In-doped wurtzite AlN with In on 16.7% of cation sites (film orientation (0001), 0% biaxial strain, Al₄₀In₈N₄₈ simulation cell, one quasi-random structure) was studied in r2SCAN+rVV10, where its volume per cation equals 22.22 Å3, its lattice parameter ratio c/a equals 1.608, its ⟨u⟩ equals 0.3806 and its σ_∥ (mean in-plane stress, tensile positive) equals 0.0 GPa. Within r2SCAN+rVV10, Al₀.₇₅Sc₀.₂₅N (wurtzite), Ca content 4.17% and Si content 4.17% of cation sites (fully relaxed Al₃₂Sc₁₂Si₂Ca₂N₄₈ supercell, one special quasi-random structure) is found to have a volume per cation of 22.80 Å3, a lattice parameter ratio c/a of 1.549 and a ⟨u⟩ of 0.3918. the ferroelectric orthorhombic phase of HfO₂ with 25% Zr on cation sites, the dopants filling neighbouring cation layers perpendicular to [100] one after another (fully relaxed Hf₂₄Zr₈O₆₄ supercell) was studied in r2SCAN+rVV10, where its volume per cation equals 33.29 Å3 and its average polar distortion amplitude per anion, measured from the fluorite positions equals 0.287 angstrom. Hf₀.₅Zr₀.₅O₂ in the polar orthorhombic Pca2_1 structure with Y replacing 6.25% and Ti replacing 3.12% of the cations, charge-balanced by vacancies on 1.56% of the O sites (stress-free, one SQS (Zr₁₅Hf₁₄Y₂TiO₆₃), homogeneous switching, polar layers become spacers and spacers become polar) was studied in r2SCAN+rVV10, where its cell volume per cation at the saddle point equals 33.65 Å3 and its calculated energy gap (at the transition state) equals 3.2 eV.